an O vacancy near the interface of SiO2 on Si0.5Ge0.5(001) strained to Si, 2.7 Å into the amorphous SiO2 from interface 1, at a site bonded to 2 Si
functional: HSE06 hybrid DFT
remark: one site in one model; one charge is only metastable; not converged with the cell's size; this method missed its lab check
(+2/0) charge transition level above the VBM of amorphous SiO2: 2.17 eV
separation between the amorphous SiO2 conduction-band edge and the +2/0 trap level, E_C − E_t: 5.31 eV